Computed values

Au2Sc2SeS3 in Cm was studied in HSE06, where its calculated minimum direct band gap equals 2.280 eV.
orthorhombic carbon monoxide in Pnma, No. 62 was studied in HSE06+D3, where its calculated minimum direct band gap equals 7.699 eV.
Within HSE06, monoclinic ordered K<sub>3</sub>AuI<sub>0.5</sub>Br<sub>1.5</sub> in C2, No. 5 (remark: without LO-TO splitting) is found to have an ω<sub>max</sub>(Γ) of 132 cm⁻¹.
Within PBEsol, trigonal PdInSb in P3m1, No. 156 is found to have a volume of 22 Å^3/atom.